Calculated properties

a-SiO₂ (4.1 OH/nm²) bearing O-WF₅* from O-H* + WF₆ → O-WF₅* + HF, reaction WF5* + H2 → WHF4* + HF, slab cell with a surface area of 1.45 nm² by rev-vdW-DF2//r²SCAN+rVV10 (remark: not checked against measurements; one patch of a glass that a learned potential made; the reference surface relaxed to a lower form; the slab has a lower form) → activation barrier (from the adsorbed state) 1.67 eV, transition-state energy (relative to the separated reactants) 1.62 eV, reaction energy (from the separated reactants to the adsorbed products) 1.28 eV, reaction energy (from the separated reactants to the separated products) 1.49 eV, reaction energy (from the separated reactants to the separated products, with the surface annealed) 1.41 eV, desorption energy of the gaseous product 0.21 eV
otherwise Cl-covered Si(001)-2×1 with rebonded SB steps, reaction CH3* + H* → CH4(g) (recombinative desorption) at two neighbouring rebonded atoms at a step's foot (Si-CH3 and Si-H), 4.73 nm² cell by HSE06-D3(BJ)//r²SCAN+rVV10 with a ωB97M-V cluster correction (remark: r2SCAN+rVV10 missed its lab check on barriers; a state with two lone dangling bonds may have a lower, spin-polarized form) → activation barrier 3.31 eV
Si₀.₅Ge₀.₅(100)(2×1) with one Cl per dimer atom, etch step Cl2(g) → Cl (held as an anion, near the surface but with no covalent bond to it) + Cl (on the site's own Si and its neighbour Ge), with the surface's Si-Ge parted (the first reaction of Cl2 near the Si-Si back bond of (*Ge)(*GeCl)(*Si)SiCl), A = 1.22 nm² per surface cell by HSE06-D3(BJ)//r²SCAN+rVV10 with a ωB97M-V cluster correction (remark: r2SCAN+rVV10 missed its lab check on barriers; another bond may react more easily; one random arrangement of the alloy) → activation barrier (from the adsorbed state) 0.92 eV, transition-state energy (relative to the separated reactants) 0.74 eV, reverse barrier 0.53 eV, overall barrier (largest rise from any state to a later one) 0.92 eV